First-principles data

CsIO₃ (R3m) by AFQMC → cohesive energy per atom 3.111 eV per atom
GaAlN2 (I-42d), +1.6% biaxial strain in the (100) plane by CHGNet 0.3.0+D3(BJ) (machine-learned potential) → V/N 11.0 A^3/atom
Ni₂Si (P4/nmm) by r2SCAN+SOC (remark: doubtful: the average over energy may be far from the value at the Fermi level itself, and can even change the other way) → D(E) averaged from about 0.2 eV below to about 0.2 eV above E_F 0.195 states/eV per atom
As₂SeTh₂ (P3̄m1) by SevenNet-0 (machine-learned potential) (remark: without LO-TO splitting) → highest phonon wavenumber at q = 0 (without LO–TO splitting) 141 cm-1
In3Al3Sb2As4 (P3m1), -2% biaxial strain in the (11-20) plane by PBEsol → lowest Γ-point phonon frequency excluding acoustic modes (imaginary reported as negative) 27.49 cm-1
AlCdInSe₃Te (P1), +1.2% uniaxial strain along [100] by HSE06 → calculated smallest valence-to-conduction band gap at the same k-point 2.138 eV
HgSSe₄Zn₄ (R3m) by GAM (remark: doubtful: the gap is so narrow that the bands may be inverted) → average electron effective mass 0.06 mₑ
BaCuGaSi₂ (I4̄m2) by PET-OMat-S (machine-learned potential) → B_0 68 GPa
YAlO3 (R-3) by PET-OMat-S (machine-learned potential) → lowest Γ-point phonon frequency excluding acoustic modes (imaginary reported as negative) 184.8 cm-1
BaCa₃Se₄ (P6₃/mmc) by rVV10 → calculated bandgap energy 1.75 eV
cubic SiV₃, +0.8% uniaxial strain along [111] by MACE-MPA-0 (machine-learned potential) → lowest Γ-point phonon frequency excluding acoustic modes (imaginary reported as negative) 120.7 cm-1
BRh₆Zr₂ (Fm3̄m) by PET-MAD-S 1.6 (machine-learned potential) → longitudinal acoustic velocity (polycrystalline average) 5.674 km s⁻¹, isotropic aggregate V_S 3.004 km s⁻¹, θ_D from elastic constants 411.7 K